According to DFT-HSE06, the (11-20) surface of In2Ga2N3As (space group R3m) (5.3 Å film) has a calculated E_g of 0.99 eV. According to mBJ, Rb4KF5 (space group I4/m) has a calculated maximum gap around the Fermi energy of 9.446 eV and a calculated E_gap (HOMO-LUMO) of 9.446 eV. According to PET-OMat-S (machine-learned potential), Fe3CoRh4As8 (space group Cm) has a polycrystalline shear modulus in the Voigt-Reuss-Hill approximation of 62.97 GPa, a modulus of elasticity (Hill average) of 165.3 GPa, a largest normal-mode wavenumber at the simulation cell's Brillouin-zone center of 291.6 1/cm, an alloy formation enthalpy from the Pmn21 parent compounds CoRhAs₂ and FeRhAs₂ of -2.507 meV/atom, a Poisson's ratio (Voigt–Reuss–Hill average) of 0.312 and a polycrystalline longitudinal elastic wave velocity v_l of 5.146 km/s. At the HISS+SOC level, the t-hafnium(IV) oxide(101) surface (8.8 Å thick) shows an electron affinity of 1.61 eV. Experiment gives HfO2 (phase not stated) an electron affinity of 2.7 eV.